a-Si3N4 with 4.3 NH2/nm² and 4.3 NH/nm², reaction [CHO2]* + HfCl4 → Cl* + [CHO2]HfCl3 at a full inhibitor layer of HCOOH (bound by HCOOH + NH2* → CHO2* + NH3; 4.3 per nm²), cell footprint 1.16 nm², gas pressure set to 10 Pa | transition-state theory on optB88-vdW//r2SCAN+rVV10 (remark: not checked against measurements; its edge-sharing tetrahedra may be unusually reactive; one patch of a glass that a learned potential made; the slab has a lower form; with estimated vibrations) | log10 of the site-normalised net rate (s⁻¹) at 150 °C, parallel reactions not considered: -13.3 | log10 of the site-normalised net rate (s⁻¹) at 250 °C, parallel reactions not considered: -8.5 | log10 of the site-normalised net rate (s⁻¹) at 350 °C, parallel reactions not considered: -5.7
W (110), bare, reaction [C2H3O2]* + MoCl5 → Cl* + [C2H3O2]MoCl4* at a full inhibitor layer of acetic acid (bound by AcOH → C2H3O2* + ½ H2; 7.4 per nm²), less one molecule per cell,, cell footprint 1.48 nm², gas pressure set to 10 Pa | transition-state theory on rev-vdW-DF2//r2SCAN+rVV10 (remark: not checked against measurements; an upper limit; each molecule is taken to wait as the bound ion; from a constrained structure, not a true saddle; the adsorbed precursor is ionized, so this holds only at about one per cell; the final products' energy is unknown; the true top may be higher; with estimated vibrations) | log10 of the site-normalised net rate (s⁻¹) at 250 °C, parallel reactions not considered: -19.2 | log10 of the site-normalised net rate (s⁻¹) at 400 °C, parallel reactions not considered: -13.7 | log10 of the site-normalised net rate (s⁻¹) at 550 °C, parallel reactions not considered: -11.5
amorphous SiO2 surface with an OH density of 4.1 nm⁻², reaction [C2H3O2]* + MoOCl4 → Cl* + [C2H3O2]MoOCl3 at a full inhibitor layer of acetic acid (bound by AcOH + OH* → C2H3O2* + H2O; 3.4 per nm²), cell footprint 1.45 nm², gas pressure set to 10 Pa | transition-state theory on HSE06-D3(BJ)//r2SCAN+rVV10 (remark: not checked against measurements; an unconfirmed saddle; one patch of a glass that a learned potential made; the slab has a lower form; with estimated vibrations) | log10 of the site-normalised net rate (s⁻¹) at 250 °C, parallel reactions not considered: -9.3 | log10 of the site-normalised net rate (s⁻¹) at 400 °C, parallel reactions not considered: -7.5 | log10 of the site-normalised net rate (s⁻¹) at 550 °C, parallel reactions not considered: -6.3
Cu (111), bare, reaction Ru(EtCp)2 → C14H17Ru* + H* (by C-H scission; Ru(EtCp)2 = bis(ethylcyclopentadienyl)ruthenium) at a full inhibitor layer of ethanethiol (bound by EtSH → C2H5S* + ½ H2; 6.1 per nm²), less one molecule per cell,, cell footprint 1.48 nm², gas pressure set to 10 Pa | transition-state theory on rev-vdW-DF2//r2SCAN+rVV10 (remark: not checked against measurements; assumes that the H is carried off; with estimated vibrations) | log10 of the site-normalised net rate (s⁻¹) at 150 °C, parallel reactions not considered: -11.0 | log10 of the site-normalised net rate (s⁻¹) at 250 °C, parallel reactions not considered: -9.0 | log10 of the site-normalised net rate (s⁻¹) at 350 °C, parallel reactions not considered: -7.6
amorphous HfO2 surface with an OH density of 6.7 nm⁻², reaction Hf(NMe2)4 → HfC8H24N4(H)* (in which the surface's O-H bond parts, with what it took from the surface in brackets; Hf(NMe2)4 = tetrakis(dimethylamido)hafnium) at a full inhibitor layer of pivalic acid (bound by tBuCOOH + OH* → C5H9O2* + H2O; 3.3 per nm²), less one molecule per cell,, cell footprint 1.19 nm², gas pressure set to 10 Pa | transition-state theory on HSE06-D3(BJ)//r2SCAN+rVV10 (remark: not checked against measurements; a product has no bond to the surface, and might desorb; an unconfirmed saddle; one patch of a glass that a learned potential made; the product can fall back, so it assumes a further step that takes 1 s; with estimated vibrations) | log10 of the site-normalised net rate (s⁻¹) at 150 °C, parallel reactions not considered: -14.8 | log10 of the site-normalised net rate (s⁻¹) at 250 °C, parallel reactions not considered: -16.0 | log10 of the site-normalised net rate (s⁻¹) at 350 °C, parallel reactions not considered: -16.8
bare TiN(100), reaction [C4H9S]* + SiH2I2 → I* + [C4H9S]SiH2I at a full inhibitor layer of butanethiol (bound by BuSH → C4H9S* + ½ H2; 5.6 per nm²), 1.78 nm² cell, gas at 10 Pa | transition-state theory on r2SCAN+rVV10 (remark: not checked against measurements; a higher saddle may lie on the way; an unconfirmed saddle; other bonds change too; the reference layer relaxed to a lower form; with estimated vibrations) | log10 of the site-normalised net rate (s⁻¹) at 250 °C, parallel reactions not considered: -15.5 | log10 of the site-normalised net rate (s⁻¹) at 400 °C, parallel reactions not considered: -12.0 | log10 of the site-normalised net rate (s⁻¹) at 550 °C, parallel reactions not considered: -9.7
Ru (0001), bare, reaction Ru(PhEt)(Et-chd) → Ru(PhEt)* + Et-chd* (Ru(PhEt)(Et-chd) = (1-ethyl-1,4-cyclohexadiene)(ethylbenzene)ruthenium) at a full inhibitor layer of (dimethylamino)trimethylsilane (bound by SiMe3(NMe2) → SiC5H14N* + ½ H2; 1.9 per nm²), less one molecule per cell,, cell footprint 1.57 nm², gas pressure set to 10 Pa | transition-state theory on rev-vdW-DF2//r2SCAN+rVV10 (remark: not checked against measurements; a by-product's leaving isn't counted; from a constrained structure, not a true saddle; the inhibitors move aside, over an unknown barrier; the product can fall back, so it assumes a further step that takes 1 s; with estimated vibrations) | log10 of the site-normalised net rate (s⁻¹) at 150 °C, parallel reactions not considered: -0.1 | log10 of the site-normalised net rate (s⁻¹) at 250 °C, parallel reactions not considered: -1.4 | log10 of the site-normalised net rate (s⁻¹) at 350 °C, parallel reactions not considered: -3.5
amorphous Al2O3 surface with an OH density of 7.2 nm⁻², reaction [C4H12NSi]* + Mo(MeCp)(CO)2(NO) → [C4H12NSi]Mo(MeCp)(CO)(NO)* + CO (Mo(MeCp)(CO)2(NO) = dicarbonyl(methylcyclopentadienyl)(nitrosyl)molybdenum) at a full inhibitor layer of bis(dimethylamino)dimethylsilane (bound by SiMe2(NMe2)2 + H* → SiC4H12N* + C2H7N; 1.8 per nm²), less one molecule per cell,, cell footprint 1.11 nm², gas pressure set to 10 Pa | transition-state theory on optB88-vdW//r2SCAN+rVV10 (remark: not checked against measurements; an unconfirmed saddle; one patch of a glass that a learned potential made; the slab has a lower form; with estimated vibrations) | log10 of the site-normalised net rate (s⁻¹) at 150 °C, parallel reactions not considered: -13.2 | log10 of the site-normalised net rate (s⁻¹) at 250 °C, parallel reactions not considered: -11.1 | log10 of the site-normalised net rate (s⁻¹) at 350 °C, parallel reactions not considered: -9.7
Mo (110), bare, reaction InMe3 → InCH3* + CH3* + CH3* (in which further bonds part too; InMe3 = trimethylindium), cell footprint 1.12 nm², gas pressure set to 10 Pa | transition-state theory on r2SCAN+rVV10 (remark: this method missed its lab check on sticking probabilities; an upper limit; no saddle was found; other bonds change too) | log10 of the site-normalised net rate (s⁻¹) at 150 °C, parallel reactions not considered: 4.3 | log10 of the site-normalised net rate (s⁻¹) at 250 °C, parallel reactions not considered: 4.3 | log10 of the site-normalised net rate (s⁻¹) at 350 °C, parallel reactions not considered: 4.2 | log10 of the site-normalised net rate (s⁻¹) at 450 °C, parallel reactions not considered: 4.2
monoclinic ZrO2(-111), hydroxylated (4.5 bridging OH per nm²), reaction Mo(NMe2)4 → Mo(NMe2)3* + NMe2* (with further changes of bonds; Mo(NMe2)4 = tetrakis(dimethylamido)molybdenum), cell footprint 1.33 nm², gas pressure set to 10 Pa | transition-state theory on HSE06-D3(BJ)//r2SCAN+rVV10 (remark: r2SCAN+rVV10 missed its lab check on sticking probabilities; a lower path may exist; includes a rearrangement of the surface; its electronic state is in doubt; other bonds change too; with estimated vibrations) | log10 of the site-normalised net rate (s⁻¹) at 150 °C, parallel reactions not considered: -3.8 | log10 of the site-normalised net rate (s⁻¹) at 250 °C, parallel reactions not considered: -3.1 | log10 of the site-normalised net rate (s⁻¹) at 350 °C, parallel reactions not considered: -3.6 | log10 of the site-normalised net rate (s⁻¹) at 450 °C, parallel reactions not considered: -3.9
amorphous TiO2 surface with an OH density of 4.1 nm⁻², reaction O-H* + MoO2Br2 → O-MoO2Br* + HBr, cell footprint 1.46 nm², gas pressure set to 10 Pa | transition-state theory on r2SCAN+rVV10 (remark: this method missed its lab check on sticking probabilities; a higher saddle may lie on the way; a lower path may exist; one patch of a glass that a learned potential made) | log10 of the site-normalised net rate (s⁻¹) at 150 °C, parallel reactions not considered: 4.2 | log10 of the site-normalised net rate (s⁻¹) at 250 °C, parallel reactions not considered: 4.1 | log10 of the site-normalised net rate (s⁻¹) at 350 °C, parallel reactions not considered: 4.1 | log10 of the site-normalised net rate (s⁻¹) at 450 °C, parallel reactions not considered: 4.0